Simulation summary

When holes in tin(IV) pyrophosphate (No. 2) is calculated with HSE06 + spin-orbit coupling (remark: The holes are so heavy that they may hop rather than move in bands, which the calculation assumes), the peak τ-scaled power factor σS²/τ at 300 K is 7.5 ×10¹⁰ W/(m K² s), the peak τ-scaled power factor σS²/τ at 600 K is 9.9 ×10¹⁰ W/(m K² s) and the peak τ-scaled power factor σS²/τ at 900 K is 9.9 ×10¹⁰ W/(m K² s).